First-principles data

1. Mg2CdZnSe4 (I-42m): PET-OMat-S (machine-learned potential) Voigt–Reuss–Hill shear modulus 18.59 GPa, Young's modulus (Voigt–Reuss–Hill average) 49.35 GPa, elastic stiffness coefficient c11 63.68 GPa, elastic stiffness coefficient c12 40.28 GPa, elastic stiffness coefficient c13 39.90 GPa, elastic stiffness coefficient c33 61.67 GPa
2. Zr2MoGe2 (#127): PET-OMAD-S (machine-learned potential) Voigt–Reuss–Hill shear modulus 97.12 GPa, Young's modulus (Voigt–Reuss–Hill average) 241.0 GPa, elastic stiffness coefficient c11 278.5 GPa, elastic stiffness coefficient c12 125.0 GPa, elastic stiffness coefficient c13 87.86 GPa, elastic stiffness coefficient c33 246.2 GPa
3. Ir2Co5Ni3 (#156): PET-OMat-S (machine-learned potential) Voigt–Reuss–Hill shear modulus 99.74 GPa, Young's modulus (Voigt–Reuss–Hill average) 257.8 GPa, elastic stiffness coefficient c11 369.7 GPa, elastic stiffness coefficient c12 149.4 GPa, elastic stiffness coefficient c13 117.0 GPa, elastic stiffness coefficient c33 360.0 GPa
4. Pd6Mn5Fe (#12): MACE-MPA-0 (machine-learned potential) (remark: not the ground state) Voigt–Reuss–Hill shear modulus 43.96 GPa, Young's modulus (Voigt–Reuss–Hill average) 117.6 GPa, Poisson's ratio from the Hill-averaged bulk and shear moduli 0.338, longitudinal sound velocity vl (polycrystalline) 4.487 km/s, polycrystalline transverse sound velocity 2.222 km/s, Debye temperature from elastic wave velocities 300.7 K
5. TiSeHBr (R3m): rev-vdW-DF2 Voigt–Reuss–Hill shear modulus 25.56 GPa, Young's modulus (Voigt–Reuss–Hill average) 64.10 GPa, elastic stiffness coefficient c11 157.9 GPa, elastic stiffness coefficient c12 43.09 GPa, elastic stiffness coefficient c13 9.19 GPa
6. Cd3ZnS2Te2 (#6): Stillinger-Weber (force field) Voigt–Reuss–Hill shear modulus 29.34 GPa, Young's modulus (Voigt–Reuss–Hill average) 75.18 GPa, Poisson's ratio from the Hill-averaged bulk and shear moduli 0.281, longitudinal sound velocity vl (polycrystalline) 4.235 km/s, polycrystalline transverse sound velocity 2.336 km/s, Debye temperature from elastic wave velocities 255.6 K
7. Li3AgI4 (#38): PET-OMat-S (machine-learned potential) Voigt–Reuss–Hill shear modulus 4.61 GPa, Young's modulus (Voigt–Reuss–Hill average) 12.63 GPa, Poisson's ratio from the Hill-averaged bulk and shear moduli 0.370, longitudinal sound velocity vl (polycrystalline) 2.403 km/s, polycrystalline transverse sound velocity 1.091 km/s, Debye temperature from elastic wave velocities 112.9 K
8. TiTa4W5 (#123): PET-OMAD-S (machine-learned potential) Voigt–Reuss–Hill shear modulus 50.15 GPa, Young's modulus (Voigt–Reuss–Hill average) 139.8 GPa, elastic stiffness coefficient c11 287.7 GPa, elastic stiffness coefficient c12 186.0 GPa, elastic stiffness coefficient c13 188.2 GPa, elastic stiffness coefficient c33 285.3 GPa
9. TaNb2VN4 (Pmm2): PBEsol Voigt–Reuss–Hill shear modulus 237.5 GPa, Young's modulus (Voigt–Reuss–Hill average) 578.6 GPa, Poisson's ratio from the Hill-averaged bulk and shear moduli 0.218, longitudinal sound velocity vl (polycrystalline) 8.237 km/s, polycrystalline transverse sound velocity 4.947 km/s, Debye temperature from elastic wave velocities 752.9 K
10. Mg4S2SeTe (#115): LDA Voigt–Reuss–Hill shear modulus 14.48 GPa, Young's modulus (Voigt–Reuss–Hill average) 39.62 GPa, elastic stiffness coefficient c11 78.06 GPa, elastic stiffness coefficient c12 32.64 GPa, elastic stiffness coefficient c13 44.63 GPa
11. AuAgNi2In (#160): MACE-MPA-0 (machine-learned potential) Voigt–Reuss–Hill shear modulus 23.38 GPa, Young's modulus (Voigt–Reuss–Hill average) 65.07 GPa, elastic stiffness coefficient c11 124.0 GPa, elastic stiffness coefficient c12 87.68 GPa, elastic stiffness coefficient c13 77.64 GPa, elastic stiffness coefficient c33 168.6 GPa
12. Ga2Al2B3As7 (R3m): MACE-MPA-0 (machine-learned potential) Voigt–Reuss–Hill shear modulus 33.78 GPa, Young's modulus (Voigt–Reuss–Hill average) 87.77 GPa, elastic stiffness coefficient c11 110.7 GPa, elastic stiffness coefficient c12 45.56 GPa, elastic stiffness coefficient c13 46.95 GPa, elastic stiffness coefficient c33 165.9 GPa
13. Ta4VFe5 (P4/mmm): MACE-MPA-0 (machine-learned potential) Voigt–Reuss–Hill shear modulus 62.43 GPa, Young's modulus (Voigt–Reuss–Hill average) 169.0 GPa, elastic stiffness coefficient c11 258.1 GPa, elastic stiffness coefficient c12 157.6 GPa, elastic stiffness coefficient c13 162.7 GPa, elastic stiffness coefficient c33 251.8 GPa
14. Sc5Sb4Se (#87), in the unit cell of Sc5Sb4Te: PET-OMat-S (machine-learned potential) Voigt–Reuss–Hill shear modulus 33.14 GPa, Young's modulus (Voigt–Reuss–Hill average) 83.39 GPa, elastic stiffness coefficient c11 116.1 GPa, elastic stiffness coefficient c12 32.63 GPa, elastic stiffness coefficient c13 21.51 GPa, elastic stiffness coefficient c33 133.7 GPa
15. LiAgAl2Se4 (#82): MACE-MPA-0 (machine-learned potential) Voigt–Reuss–Hill shear modulus 16.99 GPa, Young's modulus (Voigt–Reuss–Hill average) 44.82 GPa, elastic stiffness coefficient c11 57.42 GPa, elastic stiffness coefficient c12 31.23 GPa, elastic stiffness coefficient c13 35.71 GPa, elastic stiffness coefficient c33 52.28 GPa
16. RbInBiH (#156): MACE-MPA-0 (machine-learned potential) Voigt–Reuss–Hill shear modulus 9.52 GPa, Young's modulus (Voigt–Reuss–Hill average) 24.62 GPa, elastic stiffness coefficient c11 40.29 GPa, elastic stiffness coefficient c12 17.92 GPa, elastic stiffness coefficient c13 13.30 GPa, elastic stiffness coefficient c33 21.10 GPa
17. SrLiAs (#194): WC Voigt–Reuss–Hill shear modulus 36.90 GPa, Young's modulus (Voigt–Reuss–Hill average) 86.40 GPa, elastic stiffness coefficient c11 103.0 GPa, elastic stiffness coefficient c12 19.05 GPa, elastic stiffness coefficient c13 22.98 GPa
18. BeCd5Te6 (#156): PET-OMat-S (machine-learned potential) Voigt–Reuss–Hill shear modulus 13.28 GPa, Young's modulus (Voigt–Reuss–Hill average) 35.55 GPa, elastic stiffness coefficient c11 52.31 GPa, elastic stiffness coefficient c12 29.93 GPa, elastic stiffness coefficient c13 24.05 GPa, elastic stiffness coefficient c33 70.30 GPa
19. AgCd2AlS4 (#121): PBEsol Voigt–Reuss–Hill shear modulus 19.18 GPa, Young's modulus (Voigt–Reuss–Hill average) 52.54 GPa, elastic stiffness coefficient c11 83.88 GPa, elastic stiffness coefficient c12 59.78 GPa, elastic stiffness coefficient c13 59.41 GPa
20. In2Al3AsBi4 (R3m): PET-MAD-S 1.6 (machine-learned potential) Voigt–Reuss–Hill shear modulus 22.94 GPa, Young's modulus (Voigt–Reuss–Hill average) 58.70 GPa, elastic stiffness coefficient c11 79.57 GPa, elastic stiffness coefficient c12 28.83 GPa, elastic stiffness coefficient c13 24.17 GPa, elastic stiffness coefficient c33 85.73 GPa
21. Cr3Ru (#223), in the unit cell of Cr3Co: PET-OMat-S (machine-learned potential) Voigt–Reuss–Hill shear modulus 111.7 GPa, Young's modulus (Voigt–Reuss–Hill average) 304.6 GPa, elastic stiffness coefficient c11 579.6 GPa, elastic stiffness coefficient c12 269.2 GPa, elastic stiffness coefficient c44 89.40 GPa, Poisson's ratio from the Hill-averaged bulk and shear moduli 0.364
22. LaCoIn6 (#123): PET-OMat-S (machine-learned potential) Voigt–Reuss–Hill shear modulus 28.66 GPa, Young's modulus (Voigt–Reuss–Hill average) 74.41 GPa, elastic stiffness coefficient c11 94.15 GPa, elastic stiffness coefficient c12 41.38 GPa, elastic stiffness coefficient c13 43.61 GPa, elastic stiffness coefficient c33 108.6 GPa
23. Ag3ScGa2Se6 (#82): PET-MAD-S 1.6 (machine-learned potential) Voigt–Reuss–Hill shear modulus 12.65 GPa, Young's modulus (Voigt–Reuss–Hill average) 35.11 GPa, elastic stiffness coefficient c11 64.31 GPa, elastic stiffness coefficient c12 47.51 GPa, elastic stiffness coefficient c13 46.23 GPa, elastic stiffness coefficient c33 61.15 GPa
24. Cs2PbCl5Br (#107): PBEsol Voigt–Reuss–Hill shear modulus 6.08 GPa, Young's modulus (Voigt–Reuss–Hill average) 15.48 GPa, elastic stiffness coefficient c11 20.07 GPa, elastic stiffness coefficient c12 5.49 GPa, elastic stiffness coefficient c13 8.66 GPa
25. GdKSe2 (#166): MACE-MPA-0 (machine-learned potential) Voigt–Reuss–Hill shear modulus 21.27 GPa, Young's modulus (Voigt–Reuss–Hill average) 52.37 GPa, elastic stiffness coefficient c11 72.69 GPa, elastic stiffness coefficient c12 17.21 GPa, elastic stiffness coefficient c13 16.95 GPa, elastic stiffness coefficient c33 49.42 GPa
26. Pt3C (P6322): PET-OMat-S (machine-learned potential) Voigt–Reuss–Hill shear modulus 37.57 GPa, Young's modulus (Voigt–Reuss–Hill average) 107.0 GPa, elastic stiffness coefficient c11 270.6 GPa, elastic stiffness coefficient c12 215.1 GPa, elastic stiffness coefficient c13 215.8 GPa, elastic stiffness coefficient c33 267.0 GPa
27. In2ScN3 (#156): PET-OMat-S (machine-learned potential) Voigt–Reuss–Hill shear modulus 52.40 GPa, Young's modulus (Voigt–Reuss–Hill average) 138.1 GPa, elastic stiffness coefficient c11 208.9 GPa, elastic stiffness coefficient c12 97.88 GPa, elastic stiffness coefficient c13 87.41 GPa, elastic stiffness coefficient c33 176.6 GPa
28. ordered Ge1.5Si1.5C4 (#160): MACE-MPA-0 (machine-learned potential) Voigt–Reuss–Hill shear modulus 113.8 GPa, Young's modulus (Voigt–Reuss–Hill average) 286.6 GPa, elastic stiffness coefficient c11 356.8 GPa, elastic stiffness coefficient c12 153.3 GPa, elastic stiffness coefficient c13 73.53 GPa, elastic stiffness coefficient c33 474.1 GPa
29. BeHg4Se3S2 (Imm2): PET-OMat-S (machine-learned potential) Voigt–Reuss–Hill shear modulus 18.59 GPa, Young's modulus (Voigt–Reuss–Hill average) 49.67 GPa, Poisson's ratio from the Hill-averaged bulk and shear moduli 0.336, longitudinal sound velocity vl (polycrystalline) 3.263 km/s, polycrystalline transverse sound velocity 1.621 km/s, Debye temperature from elastic wave velocities 182.6 K
30. LaTiNbO6 (P-31c): SevenNet-l3i5 (machine-learned potential) Voigt–Reuss–Hill shear modulus 53.02 GPa, Young's modulus (Voigt–Reuss–Hill average) 140.3 GPa, elastic stiffness coefficient c11 248.8 GPa, elastic stiffness coefficient c12 124.4 GPa, elastic stiffness coefficient c13 87.40 GPa, elastic stiffness coefficient c33 151.2 GPa
31. WOs3 (#59): MACE-MPA-0 (machine-learned potential) Voigt–Reuss–Hill shear modulus 211.6 GPa, Young's modulus (Voigt–Reuss–Hill average) 536.8 GPa, Poisson's ratio from the Hill-averaged bulk and shear moduli 0.269, longitudinal sound velocity vl (polycrystalline) 5.616 km/s, polycrystalline transverse sound velocity 3.159 km/s, Debye temperature from elastic wave velocities 426.5 K
32. SrSnS3 (Pm-3m): MACE-MPA-0 (machine-learned potential) Voigt–Reuss–Hill shear modulus 24.92 GPa, Young's modulus (Voigt–Reuss–Hill average) 65.67 GPa, elastic stiffness coefficient c11 113.8 GPa, elastic stiffness coefficient c12 33.12 GPa, elastic stiffness coefficient c44 17.86 GPa, Poisson's ratio from the Hill-averaged bulk and shear moduli 0.318